Computed values

Zn4SiS6 (Cc); DFT (r2SCAN); ion-clamped dielectric constant 5.63; ionic dielectric constant ε_ion 4.47; refr. index 2.37; birefringence 0.025; sub-gap reflectivity R 0.166; electronic polarizability volume 31.4 Å³ per formula unit
CrCaF5 (C2/c); hybrid DFT (HSE06); ion-clamped dielectric constant 2.15; refr. index 1.47; birefringence 0.029; sub-gap reflectivity R 0.036; electronic polarizability volume 6.55 Å³ per formula unit
NdCuO2 (R-3m); hybrid DFT (HSE06); ion-clamped dielectric constant 4.08; refr. index 2.02; birefringence 0.134; sub-gap reflectivity R 0.114; electronic polarizability volume 8.34 Å³ per formula unit
InZn2AgS4 (I-42m); DFT (r2SCAN); ion-clamped dielectric constant 5.99; ionic dielectric constant ε_ion 3.16; refr. index 2.45; birefringence 0.025; sub-gap reflectivity R 0.176; electronic polarizability volume 26.2 Å³ per formula unit